Calculated properties

Task: estimate the DFT-r2SCAN result for TbCd3 (P63/mmc).
Answer: worst-axis resistivity scaling figure of merit ρ_0 × λ 17.8 ×10⁻¹⁶ Ω m²

Task: estimate the DFT-r2SCAN result for Pd5BaGe2 (#71).
Answer: worst-axis resistivity scaling figure of merit ρ_0 × λ 22.5 ×10⁻¹⁶ Ω m²